First-principles data

Formula	Case	Method	Remark	Bulk-to-segregation-site energy difference for the solute, substitutional in bulk RuAl as reference (negative = exothermic segregation) [eV]
S_Ru at the Σ5 (310)[001] STGB of CsCl-type RuAl	on a Ru site at a distance of 0.6 Å from the grain boundary plane, 1 solute atom per 0.84 nm² of boundary	r²SCAN	not checked against measurements; the solute relaxes over 1 Å off that site	-0.86